Calculated properties

According to DFT-r2SCAN, fluorine substituting for oxygen in amorphous InGaZnO4 with a low density of 4.75 g/cm³ (original O-site coordination: 1 Ga + 2 In at 1.82, 2.07 and 2.17 Å, respectively) (remark: a learned potential made the glass; not checked against measurements; one site in one model; in a larger cell the conduction band may take its electrons) has a transition level below conduction band (+1/-1) of -0.19 eV.